* non-crystalline InGaZnO₄, In atom (with a share of the trapped electrons; neighbours O at 2.16, 2.17, 2.19 and 2.23 Å; nearest metal In at 2.81 Å; 1.52 Å from the defect) at an O vacancy (charge 0; the missing O was bonded to 3 In and 1 Zn; nearest metals In at 1.5 Å, In at 2.0 Å, In at 2.4 Å, Zn at 2.5 Å and Zn at 3.1 Å): r2SCAN meta-GGA (remark: a learned potential made the glass) n_s(defect) − n_s(no defect) within the same atom's sphere 0.13